Computed values

Formula	Symmetry	Theory	Wavenumber of the lowest-lying optical phonon at the Brillouin zone centre (negative if imaginary) [cm-1]
O6 Pb1 Sn1 Sr2	I4/m	SevenNet-0 (machine-learned potential)	-108.7